DFT results

At the r²SCAN with HSE06 band edges level, substitutional Ti on the Nb site in Nb₂Ba₄TeO₁₂ (R3m) (3a position (0, 0, 0.29), optimal growth conditions for forming this defect) shows an E_f(q = 0, EF = E_VBM) of 1.37 eV and an E_f(q = -1, EF = E_VBM) of 2.30 eV.
At the r²SCAN level, AlAuMn (P6₃/mmc) shows an absolute value of eQV_zz/h at the gold nucleus of 261 MHz and a maximum gold nuclear quadrupole resonance (NQR) frequency of 131 MHz.
At the r²SCAN+rVV10 level, a P4₂/nmc HgI₂(001)/I4̄2d SiO₂(001) stack shows a work of separation per unit area of 0.14 J/m2, a shortest interfacial contact distance of 3.26 angstrom and an interface dipole barrier of 0.03 eV.
According to r²SCAN+rVV10, CuO₂F₂ (C2/m) has an energy separation between the spin-up and spin-down valence band maxima of 0.02 eV and an E_CBM(opposite spin) − E_CBM of 1.55 eV.
At the r²SCAN level, Co₅La (Cmmm) shows a net magnetization of 1.3 μ_B/atom. When Co5La (CaCu5 type, P6/mmm) is measured, the saturation moment per atom is 1.18 μB (4.2 K).
At the r²SCAN with HSE06 band edges level, a Mg vacancy in MgTeO₄ (P2/c) (remark: further charges may be stable) shows a N_unpaired (q = 0) of 2.
According to r²SCAN, the 197Au Mössbauer spectrum of Ba2Au2In (Cmmm) has a ΔEQ(Au) of 3.19 mm/s, a main component Vzz of the EFG tensor at Au of 28.5 ×10²¹ V/m² and an asymmetry parameter of the electric field gradient at Au of 0.58.
At the r²SCAN+rVV10 level, RhBa₆O₂ (C2/m) shows a Fermi-level density of states of 0.43 per eV per atom and a bare electronic specific heat coefficient γ of 9.00 mJ/(mol K²).
According to r²SCAN0, delafossite FeCuO₂ (R3̄m) has a spin magnetic moment μS on the iron atom of 4.12 Bohr magnetons. Experimentally, it has an ordered moment of 4.4 μB (delafosite, for Fe).
At the r²SCAN with HSE06 band edges level, Hf on the Sr site in Sr₇HfB₆O₁₈ (R3̄) (3a position (0, 0, 0), optimal growth conditions for forming this defect) shows a midgap formation energy of -0.69 eV.
According to r²SCAN, Pt5Cu2Au (Pbam) has a main component Vzz of the EFG tensor at Au of -8.23 ×10²¹ V/m², an asymmetry parameter of the electric field gradient at Au of 0.00, an absolute value of eQV_zz/h at the gold nucleus of 109 MHz and a maximum gold nuclear quadrupole resonance (NQR) frequency of 54.5 MHz.
According to r²SCAN with HSE06 band edges, Ga on the S site in tetragonal GaAgS₂ (remark: further charges may be stable) has a (+1/+3) charge transition level above the VBM of 0.27 eV.
At the r²SCAN+SOC level, Sn₃Ti₇O₂₀ (Cmmm) shows a Sa (undoped, 900 K) of -48 μV K⁻¹, a Sb (undoped, 900 K) of 608 μV K⁻¹ and an intrinsic Scc(900 K) of -738 μV K⁻¹.
At the r²SCAN+SOC level, Sn₄CuNi₁₅ (P4/mmm) shows a MAE per unit volume of 0.090 MJ/m³ and a magnetocrystalline anisotropy (MCA) of 0.028 meV per magnetic atom.
At the r²SCAN level, Ni₁₃Cr₃ (Amm2) shows a Cr-3d N(EF) per eV per Cr atom of 0.94 and a Ni-3d N(EF) per eV per Ni atom of 1.05.
At the r²SCAN level, the 193Ir Mössbauer spectrum of Ba2RhIrN2 (Pmmm) shows a ΔEQ(Ir) of -8.89 mm/s, a main component Vzz of the EFG tensor at Ir of -57.6 ×10²¹ V/m² and an asymmetry parameter of the electric field gradient at Ir of 0.09.